Calculated properties

According to PBE0-D3(BJ)/SMD//B3LYP-D4, the aqueous cleavage of the Si-H bond of Si(GeH3)2(OH)-H (a cluster model of SiGe) by water (3 further explicit waters, in pure water, associative path) (remark: this method missed its lab check; in ωB97M-V/SMD it lies below a neighboring minimum, so is no barrier from that side) has a free energy of TS1 with respect to the isolated reactants at 25 °C (Si–O formation with 2 H transfers) of 74.9 kJ/mol. According to ωB97M-V/C-PCM//B3LYP-D4, the Zr–O bond-breaking step in the wet etching of ZrO₂ (modeled by the Zr(OH)₃-OZr(OH)₃ cluster) by aqueous HO₂⁻ with retention of the etchant's O–O bond (explicit solvation by 3 further H2O, 1 mol dm⁻³ etchant, mechanism in which the metal first coordinates the new ligand) (remark: this method missed its lab check; no saddle was found, so a constrained structure stands in for it; includes the metal's uptake of water; the metal may hold too few waters; forms with a further bridge, which can be much lower, were left out) has a G(TS1) − G(separated reactants) for Zr–O formation at 25 °C of -104.7 kJ/mol.